At the r2SCAN level, C15 GdNi2 shows a density of states at the Fermi level of 0.38 per eV per atom. According to r2SCAN+rVV10, monoclinic Ca3Ga2Bi4 (C2/c, No. 15) has a density of states at the Fermi level of 0.030 per eV per atom. At the r2SCAN level, tetragonal VNi9Sn2 (P4/mmm, No. 123) shows a density of states at the Fermi level of 0.39 per eV per atom. At the r2SCAN level, tetragonal LaMg2Cu2 (I4/mmm, No. 139) shows a density of states at the Fermi level of 0.66 per eV per atom. According to r2SCAN, rhombohedral Mg16AgAl12 (R3m, No. 160) has a density of states at the Fermi level of 0.30 per eV per atom. At the r2SCAN level, cubic ZnIn (Pm-3m, No. 221) shows a density of states at the Fermi level of 0.37 per eV per atom. At the r2SCAN level, orthorhombic Y4IrSn3 (Pmm2, No. 25) shows a density of states at the Fermi level of 0.66 per eV per atom. At the r2SCAN level, LaMg2InSn (I4mm) shows a density of states at the Fermi level of 0.63 per eV per atom.